DFT results

At the DD-PBE0 on HSE06 geometries level, the F-vacancy pair (F_{i}–V_{Si}) in 4H-SiC (4H polytype, charge 0, spin 3/2, on the hexagonal site of Si, about Cs symmetry, nucleus: C with 4 Si at 1.87 to 1.90 Å, 2.87 Å from the atom with the most spin, mean of 2 alike) (remark: a state with opposed spins is lower; not HSE06's ground state) shows an A_iso(¹³C) of 6.95 MHz, a ¹³C anisotropic hyperfine parameter b (A∥ = a + 2b) of 1.52 MHz and an atomic spin population (Voronoi partitioning) of 0.041 electrons.